First-principles data

When a sheet of VSn2S4Se2 in C2/m (1 layer) is calculated with r2SCAN+D3(BJ), the near-Fermi-level density of states (DOS, window half-width ≈ 0.2 eV) is 0.135 states/eV per atom, the spin polarization near EF is 64.15 % and the highest spin moment of any atom is 1.172 μB.
We ran DFT-PBEsol on a film, in (010) orientation, of Au6Ag5Sn (about 9 Å thick ({11-20} on the underlying hexagonal axes), with Li for the outermost Ag) and found that its calculated electronic band gap is 0.0 eV.